{"compound": "OH-covered wurtzite CoO(0001) (5.7 bridging OH/nm²) as a model for the native oxide on Co", "system": "reaction OH* + aniline → NHPh* + H2O, 10 Pa gas pressure, 1.40 nm² cell", "method": "transition-state theory on rev-vdW-DF2//r2SCAN+rVV10", "remark": "not checked against measurements; this method nearly closes the oxide's gap", "Arrhenius activation energy for desorption of the gaseous product at 250 °C [eV]": 0.67, "log10 of the first-order rate constant for desorption of the gaseous product in s⁻¹ at 250 °C": 10.1}
{"compound": "amorphous SiO2 with 4.1 OH per nm²", "system": "reaction C5H15N2Si* + H* → CH4 + C4H12N2Si* at a full inhibitor layer of tris(dimethylamino)(methyl)silane (bound by SiMe(NMe2)3 + H* → SiC5H15N2* + C2H7N; 1.4 per nm²), 1.45 nm² cell", "method": "transition-state theory on rev-vdW-DF2//r2SCAN+rVV10", "remark": "r2SCAN+rVV10 missed its lab check on layers' densities and losses; one patch of a glass that a learned potential made; the slab has a lower form", "Arrhenius activation energy for desorption of the gaseous product at 250 °C [eV]": 0.04, "log10 of the first-order rate constant for desorption of the gaseous product in s⁻¹ at 250 °C": 11.8}
{"compound": "bare Mo(110) slab", "system": "reaction [C4H10N]* + MoCl5 → Cl* + [C4H10N]MoCl4 at a full inhibitor layer of butylamine (bound by BuNH2 → C4H10N* + ½ H2; 5.9 per nm²), 10 Pa gas pressure, 1.54 nm² cell", "method": "transition-state theory on r2SCAN+rVV10", "remark": "not checked against measurements; each molecule is taken to wait as the bound ion; with estimated vibrations", "Arrhenius activation energy for desorption of the gaseous product at 400 °C [eV]": 1.39, "log10 of the prefactor of desorption of the gaseous product in s⁻¹ at 400 °C": 19.8, "log10 of the first-order rate constant for desorption of the gaseous product in s⁻¹ at 400 °C": 9.4}
{"compound": "a-Al₂O₃ (7.2 OH/nm²)", "system": "reaction Ru(tmm)(CO)3 → Ru(tmm)(CO)2* + CO (Ru(tmm)(CO)3 = tricarbonyl(trimethylenemethane)ruthenium), 10 Pa gas pressure, 1.11 nm² cell", "method": "transition-state theory on r2SCAN+rVV10", "remark": "not checked against measurements; one patch of a glass that a learned potential made; the slab has a lower form", "Arrhenius activation energy for desorption of the gaseous product at 250 °C [eV]": 0.23, "log10 of the prefactor of desorption of the gaseous product in s⁻¹ at 250 °C": 14.5, "log10 of the first-order rate constant for desorption of the gaseous product in s⁻¹ at 250 °C": 12.3}
{"compound": "amorphous Ta2O5 with 4.7 OH per nm²", "system": "reaction Mo(cht)(CO)3 → Mo(cht)(CO)2* + CO (Mo(cht)(CO)3 = tricarbonyl(cycloheptatriene)molybdenum), 1.27 nm² cell, gas at 10 Pa", "method": "transition-state theory on r2SCAN+rVV10", "remark": "not checked against measurements; one patch of a glass that a learned potential made; other bonds change too; the slab has a lower form", "Arrhenius activation energy for desorption of the gaseous product at 250 °C [eV]": 0.43, "log10 of the prefactor of desorption of the gaseous product in s⁻¹ at 250 °C": 15.4, "log10 of the first-order rate constant for desorption of the gaseous product in s⁻¹ at 250 °C": 11.2}
{"compound": "AlN(0001), with NH2 on three in four of the top Al atoms and NH3 on the rest", "system": "reaction RuCpEt(CO)2 → Ru(C5H5)Et(CO)* + CO (RuCpEt(CO)2 = dicarbonyl(cyclopentadienyl)(ethyl)ruthenium), 1.00 nm² cell, gas at 10 Pa", "method": "transition-state theory on r2SCAN+rVV10", "remark": "not checked against measurements; the polar slab has an unscreened field", "Arrhenius activation energy for desorption of the gaseous product at 250 °C [eV]": 0.10, "log10 of the prefactor of desorption of the gaseous product in s⁻¹ at 250 °C": 13.5, "log10 of the first-order rate constant for desorption of the gaseous product in s⁻¹ at 250 °C": 12.6}
{"compound": "a-Si₃N₄ slab terminated by NH₂ (4.3 nm⁻²) and NH (4.3 nm⁻²)", "system": "reaction Co(CO)3(NO) → Co(CO)2(NO)* + CO, 10 Pa gas pressure, 1.16 nm² cell", "method": "transition-state theory on ωB97M-V//r2SCAN+rVV10", "remark": "not checked against measurements; its edge-sharing tetrahedra may be unusually reactive; its electronic state is in doubt; one patch of a glass that a learned potential made; the slab has a lower form", "Arrhenius activation energy for desorption of the gaseous product at 250 °C [eV]": 0.14, "log10 of the first-order rate constant for desorption of the gaseous product in s⁻¹ at 250 °C": 12.5}
{"compound": "pristine TiN(100)", "system": "reaction [C2H3O2]* + Mo(C6H6)2 → [C2H3O2]Mo(C6H6)* + C6H6 at a full inhibitor layer of acetic acid (bound by AcOH → C2H3O2* + ½ H2; 5.6 per nm²), less one molecule per cell,, 10 Pa gas pressure, 1.78 nm² cell", "method": "transition-state theory on rev-vdW-DF2//r2SCAN+rVV10", "remark": "not checked against measurements; its electronic state is in doubt; with estimated vibrations", "Arrhenius activation energy for desorption of the gaseous product at 250 °C [eV]": 0.29, "log10 of the first-order rate constant for desorption of the gaseous product in s⁻¹ at 250 °C": 13.0}